[DFT-LDA] SbBiTe3 (space group C2/m) (remark: doubtful: it includes the strain energy of another functional's geometry): heat of formation = -0.13 eV per atom
[DFT-LDA] WMoRu₂ (space group P4/mmm): heat of formation = 0.06 eV per atom
[HSE06 hybrid DFT] Zr₄Ga₃Al (space group Pmm2): heat of formation = -0.67 eV per atom
[DFT (PBEsol)] Sr₂MgPd₄Sb₃ (space group P4̄m2): heat of formation = -0.81 eV per atom
[HSE06 hybrid DFT] Zr₃Ti₂VPd₂ (space group C2) (remark: doubtful: it includes the strain energy of another functional's geometry): heat of formation = -0.27 eV per atom
[vdW-DF2] ZrNbZn₆ (space group Cmmm), ordered Cmmm structure (remark: doubtful: it includes the strain energy of another functional's geometry): heat of formation = -0.10 eV per atom
[HSE06 hybrid DFT] Mo₄Cu₃ (space group Fmmm): heat of formation = 0.34 eV per atom
[HSE06 hybrid DFT] AuCd₂InSe₄ (space group I4̄2m): heat of formation = -0.57 eV per atom
[PET-OMat-S (machine-learned potential)] Li₃MgRu₄Zn₄ (space group Cm): heat of formation = 0.02 eV per atom
[r2SCAN meta-GGA] Ni₅IrGe₃ (space group Amm2): heat of formation = -0.22 eV per atom
[SevenNet-0 (machine-learned potential)] CaLi₄As₂ (space group R3̄m): heat of formation = -0.85 eV per atom
[MS2] Hf3Pt2NiGe3 (space group P3m1) (remark: doubtful: it includes the strain energy of another functional's geometry): heat of formation = -0.89 eV per atom
[HSE06 hybrid DFT] FeCo₃Si₂ (space group C2/m), C2/m ordering, 41% unlike pairs (remark: doubtful: it includes the strain energy of another functional's geometry): heat of formation = -0.17 eV per atom
[PET-MAD-S 1.6 (machine-learned potential)] Sc6Zn5In (space group Cmmm): heat of formation = -0.45 eV per atom
[SevenNet-l3i5 (machine-learned potential)] Mn₃Ag₁₁ (space group C2/m): heat of formation = 0.12 eV per atom
[r2SCAN meta-GGA] LaAsS4 (space group I41/a): heat of formation = -1.00 eV per atom